| Compound | Symmetry | Theory | Remark | Highest zone-center phonon [cm-1] |
|---|---|---|---|---|
| Li2Ga3AlIn2 | Immm | GGA-PBEsol | without LO-TO splitting | 329 |
| ScGaSi2 | P-3m1 | GGA-PBEsol | without LO-TO splitting | 391 |
| tetragonal Rh4TiMg3 | P4/mmm | PET-OMAD-S (machine-learned potential) | without LO-TO splitting | 347 |
| tetragonal Fe2Mo3 | P4/mmm | SevenNet-l3i5 (machine-learned potential) | without LO-TO splitting | 216 |